Calculated properties

RuSi (ruthenium silicide) (Pm-3m, cubic), Au(i) diffusion by r²SCAN (remark: not checked against measurements; sensitive to the numerical settings) → E_m (3D) 1.15 eV, dissolution energy of Au at the rate-limiting saddle point (reference: bulk gold) 9.82 eV
clean β-Ga2O3(010) surface, Hf atom (in C6H18HfN3; bonded to 3 N, and to 2 O of the surface) of the adsorbed product of the step Hf(NMe2)4 → Hf(NMe2)3* + NMe2*, at a coverage of 0.73/nm² by PBEsol ΔSCF on r2SCAN+rVV10 geometries (remark: not checked against measurements; the surface is metastable, as it has a lower form; the product may have lower forms; less sure for a transition metal in a compound) → Hf 4f7/2 core-level binding energy shift relative to hafnium bonded to 4 nitrogen atoms in gas-phase tetrakis(dimethylamido)hafnium 1.68 eV
fluorinated monoclinic HfO2(001), with 7.6 bridging F per nm², then modified (added HF: 5.7 per nm²), recoil ejection of H2O from the surface, entire H2O fragment knocked perpendicularly away from the surface, initially held by 1 O–Hf bond with its O atom 0.31 Å lower than the highest atom, lateral cell area 1.06 nm², 0 K by PBEsol on r2SCAN geometries (remark: not checked against measurements) → neutral H2O removal energy at frozen geometry 1.69 eV
4H-SiC, F-Ti pair (F(C)–Ti(Si)), polytype 4H, defect charge +3, positions: C (4-fold Si coordination, 1.88-1.90 Å) and Si (4-fold C coordination, 1.88-1.89 Å) by r²SCAN (remark: such values missed their lab check) → mean initial-state C 1s binding energy shift of 2 atoms at 2.5 Å from the defect centre, relative to the pristine crystal 1.02 eV, defect-induced change in the 2p binding energy of one silicon atom 2.5 Å from the center of the defect (initial-state model, relative to the perfect crystal) 2.17 eV, defect-induced change in the 1s binding energy of one carbon atom 2.6 Å from the center of the defect (initial-state model, relative to the perfect crystal) 0.99 eV, mean initial-state Si 2p binding energy shift of 2 atoms at 2.7 Å from the defect centre, relative to the pristine crystal 2.07 eV, defect-induced change in the 1s binding energy of one carbon atom 3.0 Å from the center of the defect (initial-state model, relative to the perfect crystal) 1.76 eV, C 1s binding energy shift from the defect-free crystal in the initial-state approximation, for one atom 3.1 Å from the defect centre (lower value of 2 site types at this distance) 1.36 eV
adsorbed SiH3SiHSiH3 on the Ni-terminated δ-phase Ni2Si(100) slab (lattice parameters b < a < c) with a preadsorbed PF3 coverage of 2.9 nm⁻², in-plane cell area 1.05 nm² by RPBE//rev-vdW-DF2 (remark: the same calculation in rev-vdW-DF2 missed its lab check on clean surfaces; the layer rearranges into a higher form than its reference, and a lower one may exist; an adsorbate has partly split; a bond is so stretched that an adsorbate may be little more than its pieces; an adsorbed state may be short-lived) → ΔΔE_ads vs. clean surface (positive = weaker binding) 1.40 eV
initially bare tetragonal SrTiO3(001), SrO-ended, after adsorbing 14.9 HCl per nm², removal of one surface atom as H2O(g), 1.21 nm² cell by RPBE//r2SCAN+rVV10 (remark: not checked against measurements; a lower structure may exist; a rebuilt layer, which a real surface needn't reach; an upper bound) → lowest-energy removal cost among the sites examined, any ligands taken off the surface 0.24 eV
bare Si0.5Ge0.5(100), with buckled dimers (p(2×2)), surface Ge atom (bonded to 2 Si and Ge, and to Al of the adsorbate; 0.3 Å below the adsorbate-free surface's top heavy atom) beside intact adsorbed AlMe2Cl, coverage 0.82 per nm² by r2SCAN+rVV10 (remark: one random arrangement of the alloy; at best metastable, as a reacted form is lower) → shortest Ge-Si bond distance 2.42 Å, longest Ge–Si bond length 2.43 Å, d(Ge–Ge) 2.47 Å, Ge–Al bond length to the adsorbate 2.54 Å
amorphous Ga-Zn oxide (Ga:Zn = 2:1), Ga atom (bonded to 5 O; 3.04 Å from the defect) at interstitial H (charge -1; as a hydroxyl; nearest metals Ga at 2.4 Å, Zn at 2.7 Å, Ga at 2.8 Å, Ga at 3.0 Å and Ga at 3.0 Å) by HSE06 on r2SCAN geometries (remark: such values missed their lab check; a learned potential made the glass; metals trap two of the electrons) → ⁷¹Ga NMR quadrupolar coupling parameter C_Q -12.3 MHz
Si2CN4 (Aea2, orthorhombic), Ti-on-C substitution by r2SCAN with HSE06 band edges (remark: less sure for a partly filled d or f shell; the host's gap may be too narrow; this method missed its lab check) → donor level (0/+) above E_v 1.66 eV, donor level (0/+) below E_c 4.12 eV
amorphous In-Ga oxide (In:Ga = 1:5), O atom (bonded to 1 In and 2 Ga; 3.82 Å from the defect) at interstitial H (charge -1; as H on metal; nearest metals Ga at 1.6 Å, In at 2.3 Å, Ga at 3.0 Å, In at 3.1 Å and Ga at 3.2 Å) by LAK on r2SCAN geometries (remark: such values missed their lab check; a learned potential made the glass; usually not the lowest form at this charge) → NQCC C_Q for ¹⁷O 3.41 MHz
alpha-Al2O3 (R-3c), Mo on Al's site, net spin 2 μB at charge -1 and 1 μB at charge -2 by DD-r2SCAN + one-dimensional multiphonon theory with HSE06 coupling (remark: such values missed their lab check badly, and real capture can be far faster) → electron capture cross section by direct multiphonon emission at 300 K for the defect in charge state -1 8.6e-19 cm²
the product complex of the gas-phase protolysis Pt(NH2)2F4 + NH3 → Pt(NH2)3F3 + HF, singlet by ωB97X-D3(BJ) (remark: spin-contaminated) → Pt-F bond length (bond that breaks during the reaction) 3.63 Å, Pt-F Mayer bond order (bond broken by the reaction) 0.02, H-N bond length (bond that breaks during the reaction) 2.62 Å, H-N Mayer bond order (bond broken by the reaction) 0.00, d(Pt–N) for the bond formed by the reaction 2.02 Å, Mayer bond order (MBO) of the Pt–N bond created during the reaction 0.72
CH3CCH2* → CH2CCH2* + H* on Al/Cu-terminated η2-CuAl(001) (axes b < c < a) by r2SCAN+rVV10//rev-vdW-DF2 (remark: the same calculation in rev-vdW-DF2 missed its lab check) → E_TS − E_IS, with the adsorbed reactant as initial state 0.78 eV
the reaction SiH2Cl2* → SiHCl2* + H* on Si-terminated MnP-type RhSi(011) (axes b < a < c) precovered with 10.1 F per nm², 1.58 nm² cell by optB88-vdW//rev-vdW-DF2 (remark: the same calculation in rev-vdW-DF2 missed its lab check on clean surfaces' barriers; the layer has a lower arrangement that the search missed; the surface itself rearranges; counts from the reactant's rearranged layer; may include a further rebuilding of the surface; any barrier to entering the layer is left out) → apparent activation energy relative to the gas-phase reactant -0.42 eV
a shorted capacitor of wurtzite Al0.75Y0.25N (0001) between C-ended TaC(111) electrodes, 8 cation planes thick, ordered alloy with zigzag chains of the rarer cation, rock-salt TaC strained to fit the film, abrupt single-domain model, at the interface that the polarization points away from by r2SCAN+rVV10 (remark: not checked against measurements; the electrode is strained by up to 6.2%) → distance along the interface normal from the film's last cations to the 1st electrode layer 1.91 Å, intralayer buckling of the electrode's 1st layer 0.14 Å, total Bader charge in the interface-side half of the electrode slab 1.58 e/nm², average net Bader charge of the outermost N in the film -1.83 e, maximum height of the film's N atoms above its outermost cation plane 0.58 Å
GaN (gallium nitride), Ca-on-Ga substitution, charge +1, spin 1, about Cs symmetry, nucleus: N with 3 Ga at 1.96 to 1.98 Å and 1 Ca at 2.26 Å, with the most spin, mean of 2 alike by PBEsol on HSE06 geometries → a_iso(¹⁴N) 5.55 MHz, nitrogen-14 anisotropic hyperfine parameter (A∥ − a)/2 8.46 MHz, e²Qq/h (¹⁴N) 0.34 MHz, N↑ − N↓ in the atom's Voronoi cell 0.373 electrons